DFT results

## Ba<sub>3</sub>SiI<sub>2</sub> in Fddd, no. 70, point defect Sn<sub>Si</sub>, 1-in-4 replacement
r²SCAN results
lattice parameter a: 10.17 angstrom
length of lattice vector b: 14.26 angstrom
c-axis length: 30.01 angstrom
average of the 6 shortest interatomic distances from the doping site: 3.400 angstrom
relative variation of the volume per atom: 1.616 %

## GaNi<sub>2</sub>Ca<sub>2</sub>C in Immm, no. 71
r²SCAN results
lattice parameter a: 3.995 angstrom
length of lattice vector b: 6.080 angstrom
c-axis length: 8.789 angstrom
theoretical density: 4.344 g/cm^3
mean nearest-neighbor separation: 2.140 angstrom
minimum distance between any two atoms: 1.758 angstrom

## GaInNSb in Pmn2<sub>1</sub>, no. 31
r²SCAN results
lattice parameter a: 3.878 angstrom
length of lattice vector b: 6.824 angstrom
c-axis length: 6.413 angstrom
theoretical density: 6.269 g/cm^3
mean nearest-neighbor separation: 2.178 angstrom
minimum distance between any two atoms: 1.934 angstrom

## InCuLa in P31m, no. 157, point defect Zn<sub>In</sub>, 1-in-9 replacement
r²SCAN results
lattice parameter a: 7.532 angstrom
c-axis length: 4.251 angstrom
average of the 12 shortest interatomic distances from the doping site: 3.146 angstrom
relative variation of the volume per atom: -1.186 %

## MgRb<sub>2</sub>Cl<sub>2</sub>I<sub>2</sub> in I4/mmm, no. 139
HSE06 results
lattice parameter a: 5.161 angstrom
c-axis length: 18.29 angstrom
theoretical density: 3.546 g/cm^3
mean nearest-neighbor separation: 2.941 angstrom
minimum distance between any two atoms: 2.580 angstrom

## Al<sub>6</sub>In<sub>2</sub>As<sub>7</sub>Sb in P3m1, no. 156, point defect Si<sub>Al</sub> (site 1 of 6), 1-in-18 replacement
r²SCAN results
lattice parameter a: 4.118 angstrom
c-axis length: 27.14 angstrom
average of the 4 shortest interatomic distances from the doping site: 2.475 angstrom
relative variation of the volume per atom: -0.132 %

## Ni<sub>2</sub>BaP<sub>2</sub>O<sub>8</sub> in R-3, no. 148, point defect Ge<sub>P</sub>, 1-in-8 replacement
PBEsol results
remark: not the ground state
lattice parameter a: 4.785 angstrom
c-axis length: 23.35 angstrom
average of the 4 shortest interatomic distances from the doping site: 1.772 angstrom
relative variation of the volume per atom: 1.106 %

## MgTe in F-43m, Zr substituting for Mg, 1 in 16
HSE06 results
lattice parameter a: 6.483 angstrom
average of the 4 shortest interatomic distances from the doping site: 2.899 angstrom
relative variation of the volume per atom: 0.922 %

## NiCo<sub>3</sub>Si<sub>4</sub> in P4/mmm, no. 123, point defect Zn<sub>Co</sub> (site 3 of 3), 1-in-12 replacement
PBEsol results
lattice parameter a: 3.946 angstrom
c-axis length: 5.559 angstrom
average of the 8 shortest interatomic distances from the doping site: 2.515 angstrom
relative variation of the volume per atom: 1.762 %

## CuPd<sub>2</sub>Mg in C2/m, no. 12, point defect Li<sub>Cu</sub>, 1-in-8 replacement
PBEsol results
remark: doubtful: the cells may differ in a second way, such as a distortion that only some of them made, so their differences needn't come from the stated change
lattice parameter a: 6.037 angstrom
length of lattice vector b: 6.052 angstrom
c-axis length: 6.835 angstrom
average of the 14 shortest interatomic distances from the doping site: 2.808 angstrom

## wurtzite BeO, point defect Ru<sub>Be</sub>, with 5.56% ruthenium
r²SCAN results
lattice parameter a: 2.736 angstrom
c-axis length: 4.482 angstrom
average of the 4 shortest interatomic distances from the doping site: 2.022 angstrom
relative variation of the volume per atom: 5.655 %

## Cu<sub>5</sub>AgPt<sub>4</sub>, (101)-oriented film, ~8 Å thick ({501} of the parent tetragonal lattice)
PBEsol results
lattice parameter a: 2.744 angstrom
length of lattice vector b: 18.00 angstrom
mean nearest-neighbor separation: 2.523 angstrom
thickness excluding van der Waals radii: 7.736 angstrom

## tetragonal NbKO<sub>3</sub>, point defect Co<sub>Nb</sub>, with 25% cobalt
PBEsol results
lattice parameter a: 3.967 angstrom
c-axis length: 3.910 angstrom
average of the 6 shortest interatomic distances from the doping site: 1.900 angstrom
relative variation of the volume per atom: -3.848 %

## cubic ReO<sub>3</sub>, point defect N<sub>O</sub>, with 4.17% nitrogen
r²SCAN results
lattice parameter a: 3.749 angstrom
average of the 2 shortest interatomic distances from the doping site: 1.834 angstrom
relative variation of the volume per atom: 0.266 %

## ZnCd<sub>5</sub>S<sub>5</sub>Te in P3m1, no. 156, point defect Ga<sub>Cd</sub> (site 1 of 5), 1-in-20 replacement
r²SCAN results
lattice parameter a: 4.177 angstrom
c-axis length: 20.51 angstrom
average of the 4 shortest interatomic distances from the doping site: 2.381 angstrom
relative variation of the volume per atom: -0.228 %

## BiHgAs in R3m, no. 160
PBEsol results
lattice parameter a: 4.003 angstrom
c-axis length: 17.45 angstrom
theoretical density: 9.963 g/cm^3
mean nearest-neighbor separation: 2.872 angstrom
minimum distance between any two atoms: 2.828 angstrom

## Cd<sub>2</sub>SSe in P-1, no. 2, point defect Cl<sub>S</sub> (site 1 of 2), 1-in-9 replacement
PBEsol results
lattice parameter a: 3.904 angstrom
length of lattice vector b: 7.822 angstrom
c-axis length: 8.753 angstrom
average of the 6 shortest interatomic distances from the doping site: 2.868 angstrom
relative variation of the volume per atom: 0.654 %

## Zr<sub>4</sub>Pb<sub>3</sub>CaO<sub>12</sub> in P1, no. 1
HSE06 results
lattice parameter a: 5.817 angstrom
length of lattice vector b: 5.881 angstrom
c-axis length: 8.224 angstrom

## ZnCu<sub>6</sub>Ni in P4/mmm, no. 123
r²SCAN results
lattice parameter a: 5.085 angstrom
c-axis length: 3.571 angstrom
theoretical density: 9.087 g/cm^3
mean nearest-neighbor separation: 2.517 angstrom
average distance between Cu and its 12 nearest neighbours: 2.537 angstrom

## BeMgSe<sub>2</sub> in I-42d, no. 122, point defect I<sub>Se</sub>, 1-in-16 replacement
r²SCAN results
lattice parameter a: 5.684 angstrom
c-axis length: 10.76 angstrom
average of the 2 shortest interatomic distances from the doping site: 2.815 angstrom
relative variation of the volume per atom: 1.970 %

## InAu<sub>12</sub>Mg<sub>3</sub> in P4/mmm, no. 123
r²SCAN results
lattice parameter a: 4.095 angstrom
c-axis length: 16.77 angstrom

## rock-salt PbTe in Fm-3m, Pt substituting for Pb, 1 in 16
r²SCAN results
lattice parameter a: 6.479 angstrom
average of the 6 shortest interatomic distances from the doping site: 2.868 angstrom
relative variation of the volume per atom: -2.599 %

## Ru<sub>2</sub>YCP in Cmcm, no. 63
r²SCAN results
lattice parameter a: 3.775 angstrom
length of lattice vector b: 10.97 angstrom
c-axis length: 7.028 angstrom
theoretical density: 7.620 g/cm^3
mean nearest-neighbor separation: 2.120 angstrom
minimum distance between any two atoms: 1.853 angstrom

## MoP in P3m1, no. 156, point defect Cd<sub>Mo</sub>, 1-in-18 replacement
r²SCAN results
lattice parameter a: 3.262 angstrom
c-axis length: 3.189 angstrom
average of the 6 shortest interatomic distances from the doping site: 2.591 angstrom
relative variation of the volume per atom: 1.888 %